BiSb3Se4Te2 in #6
functional: PET-OMAD-S+D3(BJ) (machine-learned potential)
remark: without LO-TO splitting
highest optical phonon frequency at Γ: 183 cm-1